DFT results

crystal  case  functional  remark  result
a 5-layer stack of BN in Ab Bc Ab Ca Ac stacking  sites lettered from the bottom, anions in capitals  r2SCAN+rVV10  -  lattice const. (fixed to the 1L value) 2.498 Å
antiparallel bilayer of H-MoTe2 sliding from AbA BaB to AbA CbC stacking  atomic planes listed from the bottom, A/B/C for anions and a/b/c for cations  rev-vdW-DF2  not checked against measurements  lattice const. (fixed to the 1L value) 3.523 Å
5-layer WSe2 with AbA BcB AbA CaC AbA stacking  atomic planes listed from the bottom, A/B/C for anions and a/b/c for cations  DFT-LDA  not checked against measurements  lattice const. (fixed to the 1L value) 3.252 Å; out-of-plane potential difference (top minus bottom, in vacuum) -1.9 mV; out-of-plane 2D polarization (positive upward) -0.017 pC/m
an antiparallel bilayer of PtSe2 on SnS2 sliding from AbC AcB to AbC BaC stacking  sites lettered from the bottom, anions in capitals, strained to a common lattice  r2SCAN+rVV10  not checked against measurements  lattice constant a 3.671 Å; biaxial strain in the SnS2 layer 0.45 %; biaxial strain in the PtSe2 layer -0.43 %; change in the potential step ΔV = V(vacuum above) − V(vacuum below) -165.2 mV; half the magnitude of the change in 2D out-of-plane polarization on switching 0.731 pC/m; interlayer binding energy (in AbC AcB stacking) 17.18 meV/Å²
5-layer stack of MoS2 in AbA BcB CbC BaB AbA stacking  atomic planes listed from the bottom, A/B/C for anions and a/b/c for cations  rev-vdW-DF2  not checked against measurements  lattice const. (fixed to the 1L value) 3.163 Å; E_b per interface 22.72 meV/Å^2; out-of-plane potential difference (top minus bottom, in vacuum) -126.3 mV; out-of-plane 2D polarization (positive upward) -1.118 pC/m
4-layer MoSe2 slab with the stacking sequence AbA/BaB/AcA/CaC  atomic planes listed from the bottom, A/B/C for anions and a/b/c for cations  DFT-LDA  not checked against measurements  lattice const. (fixed to the 1L value) 3.244 Å; out-of-plane potential difference (top minus bottom, in vacuum) -68.6 mV; out-of-plane 2D polarization (positive upward) -0.607 pC/m
sliding α-In2Se3 vdW bilayer (inner cation planes fourfold coordinated, initial stacking AcBbA BcCaB, final stacking AcBbA CaAbC)  atomic planes listed from the bottom, A/B/C for anions and a/b/c for cations  optB86b-vdW  not checked against measurements; a layer's own planes slip at some shifts, so it may keep its form only by symmetry  lattice const. (fixed to the 1L value) 4.047 Å; change in the potential step ΔV = V(vacuum above) − V(vacuum below) 20.6 mV; half the magnitude of the change in 2D out-of-plane polarization on switching 0.091 pC/m
2L-HfSe2 (antiparallel, AbC AcB → AbC BaC sliding)  compressed along the stacking direction at 8 GPa, stacking written bottom first, anions in caps  DFT-LDA  not checked against measurements  lattice const. (fixed to the 1L value) 3.674 Å; change in the potential step ΔV = V(vacuum above) − V(vacuum below) -250.4 mV; half the magnitude of the change in 2D out-of-plane polarization on switching 1.108 pC/m; E_barrier for interlayer sliding 56.95 meV per unit cell; area-normalised energy barrier to interlayer sliding 4.871 meV/Å^2; interlayer shear strength 1149 MPa